| compound | symmetry | theory | maximum phonon frequency [1/cm] | phonon band center [1/cm] | Debye temperature from the first moment of the phonon density of states [K] | widest gap in the phonon density of states [1/cm] | energy of zero-point lattice vibrations [meV per atom] | specific heat at constant volume at 298 K [J/g·K] |
|---|---|---|---|---|---|---|---|---|
| F<sub>6</sub>NiSn<sub>2</sub> | P-3 | r²SCAN+U+rVV10 | 436 | 215 | 413 | 0 | 40.1 | 0.491 |
| Co<sub>3</sub>Fe<sub>3</sub>Si<sub>2</sub> | R3m | DFT (r2SCAN) | 373 | 259 | 497 | 18 | 48.2 | 0.435 |